{"formula": "rhombohedral TaNaO3", "sg": "R3c", "xc": "MACE-MPA-0 (machine-learned potential)", "largest normal-mode wavenumber at the simulation cell's Brillouin-zone center [1/cm]": 928.5}
{"formula": "cubic InLi3", "sg": "Fm-3m", "case": "(1 1 0) slab, 7.0 Å film", "xc": "DFT (PBEsol)", "remark": "doubtful", "mean density of states in a window of roughly ±0.2 eV centred on E_F [states/eV per atom]": 0.420}
{"formula": "orthorhombic Ti8CN3", "sg": "Cmmm", "xc": "DFT-LDA", "mean density of states in a window of roughly ±0.4 eV centred on E_F [states/eV per atom]": 0.539}
{"formula": "rhombohedral BiSnSbS4", "sg": "R3m", "xc": "rev-vdW-DF2", "calculated minimum direct band gap [eV]": 0.474}
{"formula": "monoclinic Sn4Ge2Se3Te3", "sg": "Pm", "case": "Au on the Ge site (next to 1 Se and 5 Te), 1 in 4", "xc": "DFT (PBEsol)", "calculated energy of the lowest unoccupied state relative to the highest occupied state [eV]": 0.000}
{"formula": "GaTe", "sg": "R3m", "case": "sheet, 4 layers", "xc": "PBE+D3(BJ)", "cleaving energy [J/m²]": 0.33}
{"formula": "In3Se2S", "sg": "Cm", "xc": "PET-MAD-S 1.6+D3(BJ) (machine-learned potential)", "polycrystalline shear modulus in the Voigt-Reuss-Hill approximation [GPa]": 16.01, "E_Hill [GPa]": 40.80, "ν (Hill average)": 0.274}
{"formula": "hexagonal ordered Hg0.5Zn0.5Se", "sg": "P63mc", "case": "(10-10) slab, 11.0 Å film", "xc": "PBEsol+U", "remark": "doubtful: it includes the strain energy of another functional's geometry", "surface energy [J/m²]": 0.29}